Computed values

[DFT (r2SCAN)] amorphous InGaZnO4 with a low mass density of 4.75 g cm⁻³, In atom (with a share of the trapped electrons; neighbours O at 2.19 and 2.44 Å; nearest metal Zn at 3.35 Å; 2.91 Å from the defect) at an O vacancy holding one H (charge -1; as H on metal; the missing O was bonded to 3 In; nearest metals In at 2.0 Å, In at 2.6 Å, In at 2.9 Å, Zn at 3.1 Å and In at 3.6 Å) (remark: not checked against measurements; a learned potential made the glass; metals trap two of the electrons, and in HSE06 such forms are almost never as stable as charge +1; without the cell's charged background, about 0.2 eV higher per unit of positive charge; with the core hole its sign may differ): In 1s BE shift (initial state only) vs. mean In BE of the defect-free film = 0.41 eV, change in the atom's initial-state In 1s binding energy on introducing the defect = 0.67 eV
[HSE06 ΔSCF on r²SCAN+rVV10 geometries] amorphous SiO2 surface at a coverage of 4.1 OH per nm², C atom (in a molecule with no bond to the surface; bonded to 2 O and C) of intact adsorbed CF3COOH, coverage 0.69 per nm² (remark: not checked against measurements; one small patch, and a learned potential made the glass; the surface is metastable, as it has a lower form): BE(C 1s) − BE(C 1s, C bonded to 2 O and C in CF3COOH gas) = -0.66 eV
[r²SCAN+rVV10] a-HfO2 with a surface OH coverage of 6.7 per nm², HfI4 adsorbed on a full inhibitor layer of bis(dimethylamino)dimethylsilane (bound by SiMe2(NMe2)2 + H* → SiC4H12N* + C2H7N; 1.7 per nm²), less one molecule per cell,, 1.19 nm² cell (remark: not checked against measurements; one patch of a glass that a learned potential made): molecular ΔE_ads (negative for binding) = -1.33 eV
[r²SCAN+rVV10] Si(100)-(2×1), with one H on each dimer atom, etch step F2(g) → F (on a further Si and a further Si) + F (on a further Si), with the surface's Si-Si parted (the first reaction of F2 near the Si-Ge back bond of (*Ge)(*Si)(*SiH)SiH; Ge in place of one of the site's Si neighbours), 1.18 nm² cell: reaction ZPE change, ΔZPE_rxn (product minus separated reactants) = 0.05 eV
[harmonic transition-state theory on RPBE//rev-vdW-DF2] CH2CHCHCH2* dissociation to CH2CHCHCH* + H* at the (10-11) surface of ruthenium: log10 of the forward rate coefficient in s⁻¹ at 200 °C = 10.5, log10 of the forward rate coefficient in s⁻¹ at 300 °C = 11.0, log10 of the forward rate coefficient in s⁻¹ at 400 °C = 11.3, lg(k_rev/s⁻¹) at 300 °C, site-normalised, unit coverages = 7.6, log10 of the probability of reaction per surface impingement from the gas at 300 °C = 0.0